Relaxed structures from a DFT study of the reaction H(g) + SiH2Cl* → SiH2* + HCl(g) (abstraction by a radical) at a surface C atom on otherwise H-covered diamond(110)

They can include metastable forms and reference structures, such as a clean host or a free molecule. Learned potentials proposed many of the starting structures, and made any amorphous part.

A slab (C96ClH49Si), relaxed in r2SCAN+rVV10 with the first 48 atoms held:
147
Lattice="10.0618 0 0 0 10.6722 0 0 0 22.5" pbc="T T F"
H 0 0.266 6
H 2.515 0.266 6
H 5.031 0.266 6
H 7.546 0.266 6
H 1.258 2.402 6
H 3.773 2.402 6
H 6.289 2.402 6
H 8.804 2.402 6
H 0 3.823 6
H 2.515 3.823 6
H 5.031 3.823 6
H 7.546 3.823 6
H 1.258 5.96 6
H 3.773 5.96 6
H 6.289 5.96 6
H 8.804 5.96 6
H 0 7.381 6
H 2.515 7.381 6
H 5.031 7.381 6
H 7.546 7.381 6
H 1.258 9.517 6
H 3.773 9.517 6
H 6.289 9.517 6
H 8.804 9.517 6
C 0 0.889 6.882
C 2.515 0.889 6.882
C 5.031 0.889 6.882
C 7.546 0.889 6.882
C 1.258 1.779 6.882
C 3.773 1.779 6.882
C 6.289 1.779 6.882
C 8.804 1.779 6.882
C 0 4.447 6.882
C 2.515 4.447 6.882
C 5.031 4.447 6.882
C 7.546 4.447 6.882
C 1.258 5.336 6.882
C 3.773 5.336 6.882
C 6.289 5.336 6.882
C 8.804 5.336 6.882
C 0 8.004 6.882
C 2.515 8.004 6.882
C 5.031 8.004 6.882
C 7.546 8.004 6.882
C 1.258 8.893 6.882
C 3.773 8.893 6.882
C 6.289 8.893 6.882
C 8.804 8.893 6.882
C 1.258 2.669 8.125
C 3.774 2.67 8.126
C 6.288 2.67 8.126
C 8.804 2.669 8.124
C 0 3.556 8.125
C 2.515 3.556 8.124
C 5.031 3.555 8.141
C 7.546 3.556 8.124
C 1.258 6.227 8.125
C 3.775 6.225 8.124
C 6.287 6.225 8.124
C 8.804 6.227 8.125
C 0 7.113 8.125
C 2.516 7.113 8.125
C 5.031 7.113 8.125
C 7.546 7.113 8.125
C 1.257 9.785 8.124
C 3.773 9.784 8.125
C 6.289 9.784 8.124
C 8.805 9.785 8.124
C 0 10.671 8.124
C 2.515 10.671 8.124
C 5.031 10.67 8.124
C 7.546 10.671 8.124
C 0 0.891 9.385
C 2.515 0.891 9.386
C 5.031 0.892 9.384
C 7.547 0.891 9.386
C 1.257 1.774 9.385
C 3.775 1.775 9.379
C 6.287 1.775 9.379
C 8.805 1.774 9.385
C 0 4.45 9.386
C 2.515 4.449 9.385
C 7.547 4.449 9.385
C 5.031 4.457 9.426
C 1.258 5.334 9.387
C 3.772 5.335 9.389
C 6.29 5.335 9.389
C 8.804 5.334 9.387
C 0 8.007 9.385
C 2.514 8.01 9.384
C 5.031 8.007 9.385
C 7.548 8.01 9.384
C 1.257 8.892 9.384
C 3.773 8.891 9.385
C 6.288 8.891 9.385
C 8.805 8.892 9.384
C 1.255 2.684 10.615
C 3.762 2.673 10.616
C 6.3 2.673 10.616
C 8.807 2.684 10.615
C 0 3.539 10.616
C 2.511 3.536 10.611
C 7.551 3.535 10.611
C 1.258 6.245 10.617
C 8.804 6.245 10.617
C 3.766 6.251 10.604
C 6.296 6.251 10.604
C 0 7.097 10.617
C 2.513 7.103 10.613
C 5.031 7.095 10.616
C 7.549 7.103 10.613
C 1.257 9.8 10.616
C 3.773 9.8 10.617
C 6.288 9.8 10.617
C 8.805 9.8 10.616
C 0 10.653 10.617
C 2.515 10.652 10.617
C 5.031 10.655 10.616
C 7.547 10.652 10.617
C 5.031 3.537 10.695
H 0 0.577 11.533
H 2.51 0.572 11.536
H 5.031 0.577 11.535
H 7.552 0.572 11.536
H 3.717 2.036 11.501
H 6.346 2.037 11.501
H 1.258 2.09 11.532
H 8.804 2.09 11.532
H 0 4.134 11.533
H 2.504 4.132 11.528
H 7.558 4.132 11.527
H 1.262 5.652 11.535
H 3.74 5.656 11.515
H 6.322 5.657 11.516
H 8.8 5.652 11.535
H 0 7.693 11.533
H 2.519 7.694 11.532
H 5.031 7.684 11.535
H 7.543 7.694 11.531
H 1.258 9.203 11.531
H 3.776 9.204 11.533
H 6.286 9.203 11.533
H 8.804 9.203 11.531
Si 5.033 3.967 12.618
H 3.838 3.3 13.189
H 6.238 3.317 13.186
Cl 5.022 5.771 13.695

A slab (C96H49Si, net moment 1 μB), relaxed in r2SCAN+rVV10 with the first 48 atoms held:
146
Lattice="10.0618 0 0 0 10.6722 0 0 0 22.5" pbc="T T F"
H 0 0.266 6
H 2.515 0.266 6
H 5.031 0.266 6
H 7.546 0.266 6
H 1.258 2.402 6
H 3.773 2.402 6
H 6.289 2.402 6
H 8.804 2.402 6
H 0 3.823 6
H 2.515 3.823 6
H 5.031 3.823 6
H 7.546 3.823 6
H 1.258 5.96 6
H 3.773 5.96 6
H 6.289 5.96 6
H 8.804 5.96 6
H 0 7.381 6
H 2.515 7.381 6
H 5.031 7.381 6
H 7.546 7.381 6
H 1.258 9.517 6
H 3.773 9.517 6
H 6.289 9.517 6
H 8.804 9.517 6
C 0 0.889 6.882
C 2.515 0.889 6.882
C 5.031 0.889 6.882
C 7.546 0.889 6.882
C 1.258 1.779 6.882
C 3.773 1.779 6.882
C 6.289 1.779 6.882
C 8.804 1.779 6.882
C 0 4.447 6.882
C 2.515 4.447 6.882
C 5.031 4.447 6.882
C 7.546 4.447 6.882
C 1.258 5.336 6.882
C 3.773 5.336 6.882
C 6.289 5.336 6.882
C 8.804 5.336 6.882
C 0 8.004 6.882
C 2.515 8.004 6.882
C 5.031 8.004 6.882
C 7.546 8.004 6.882
C 1.258 8.893 6.882
C 3.773 8.893 6.882
C 6.289 8.893 6.882
C 8.804 8.893 6.882
C 1.258 2.669 8.125
C 3.773 2.67 8.126
C 6.288 2.67 8.126
C 8.804 2.669 8.125
C 0 3.556 8.125
C 2.516 3.557 8.124
C 5.031 3.555 8.139
C 7.546 3.557 8.124
C 1.258 6.227 8.125
C 3.775 6.225 8.125
C 6.287 6.225 8.125
C 8.804 6.227 8.125
C 0 7.113 8.125
C 2.516 7.113 8.125
C 5.031 7.113 8.125
C 7.546 7.113 8.125
C 1.257 9.784 8.124
C 3.773 9.785 8.124
C 6.289 9.785 8.124
C 8.805 9.784 8.124
C 0 10.671 8.124
C 2.515 10.671 8.124
C 5.031 10.671 8.124
C 7.547 10.671 8.124
C 0 0.891 9.384
C 2.514 0.891 9.385
C 5.031 0.892 9.384
C 7.547 0.891 9.385
C 1.257 1.774 9.384
C 3.773 1.774 9.38
C 6.289 1.774 9.381
C 8.805 1.774 9.384
C 0 4.45 9.386
C 2.515 4.448 9.386
C 7.547 4.448 9.385
C 5.031 4.451 9.423
C 1.258 5.333 9.386
C 3.773 5.333 9.393
C 6.289 5.333 9.393
C 8.804 5.333 9.386
C 0 8.007 9.385
C 2.514 8.01 9.383
C 5.031 8.011 9.383
C 7.548 8.01 9.383
C 1.257 8.892 9.384
C 3.773 8.893 9.385
C 6.289 8.893 9.385
C 8.805 8.892 9.384
C 1.255 2.684 10.614
C 3.763 2.672 10.618
C 6.299 2.672 10.618
C 8.807 2.684 10.614
C 0 3.538 10.616
C 2.511 3.535 10.611
C 7.551 3.535 10.611
C 1.258 6.245 10.617
C 8.804 6.245 10.617
C 3.768 6.257 10.604
C 6.293 6.257 10.605
C 0 7.097 10.617
C 2.512 7.103 10.615
C 5.031 7.102 10.614
C 7.55 7.103 10.615
C 1.257 9.8 10.616
C 3.773 9.802 10.617
C 6.289 9.802 10.617
C 8.805 9.8 10.616
C 0 10.654 10.616
C 2.514 10.653 10.617
C 5.031 10.656 10.617
C 7.547 10.653 10.617
C 5.031 3.531 10.687
H 0 0.578 11.531
H 2.511 0.574 11.534
H 5.031 0.58 11.533
H 7.551 0.574 11.534
H 3.724 2.048 11.513
H 6.338 2.049 11.514
H 1.258 2.09 11.532
H 8.804 2.09 11.531
H 0 4.133 11.533
H 2.502 4.132 11.525
H 7.56 4.132 11.525
H 1.261 5.65 11.534
H 3.765 5.674 11.539
H 6.296 5.674 11.539
H 8.801 5.65 11.534
H 0 7.694 11.533
H 2.514 7.698 11.531
H 5.031 7.691 11.534
H 7.547 7.698 11.531
H 1.257 9.204 11.531
H 3.774 9.205 11.532
H 6.287 9.205 11.532
H 8.805 9.204 11.531
Si 5.03 4.163 12.522
H 3.846 3.585 13.233
H 6.23 3.615 13.228
